First-principles data

Within HISS, a neutral V_Ag center (site 1 of 2) in Ba4Ag2O (P21/m) (supercell of 28 atoms) is found to have a density of states within about 0.4 eV of the Fermi level of 0.584 states/eV per atom.

Ba3Sr3TiO8 (C2/m) was studied in DFT (PBEsol) (remark: doubtful: two programs disagree under PBEsol), where its mean electron effective mass equals 0.60 m_e.

The (100) face of InAl2As3 (Pmn21) (12.3 Å thick film) was studied in HISS, where its computed band gap equals 2.0 eV.

A freestanding sheet of Hf3TiBi4 (Pmmn) (1L) was studied in r²SCAN+D3(BJ), where its formation energy equals -0.1 eV/atom.

The (110) surface of LiScPdSn (F-43m) (4.6 Å film) was studied in HSE06 hybrid DFT, where its computed smallest direct gap equals 0.352 eV.

Within DFT (PBEsol), Na2AgCl3 (I4/mmm) is found to have an elastic Debye temperature of 242.0 K.

An Ag_Ni center (12-fold site) in Ni5InP (P4/mmm) (on 1 of 20 sublattice sites) was studied in DFT (PBEsol), where its substitution energy equals 0.8 eV.

The (001) face of Mg3MoN3 (Cmcm) (4.4 Å thick film) was studied in HSE06 hybrid DFT, where its electron affinity equals 2.6 eV.

Within HSE06 hybrid DFT, the (110) face of TaPd5Al4 (P4/mmm) (4.2 Å thick film) is found to have a computed band gap of 0.0 eV.

Within HSE06 hybrid DFT, Y3Pt2Ni (P4/mmm) is found to have a computed band gap of 0.0 eV.

Within HSE06 hybrid DFT, the (100) face of Pd5Au2Te (I4/mmm) (4.1 Å thick film) is found to have a density of states within about 0.2 eV of the Fermi level of 0.393 states/eV per atom.

The (010) surface of Ca2RhGeSn (C2/m) (4.4 Å film) was studied in DFT (PBEsol), where its work function equals 3.3 eV.